Simulation summary

* B2NP [P-6m2], at 1.5 GPa: HSE06@PBE computed lowest direct bandgap 0.667 eV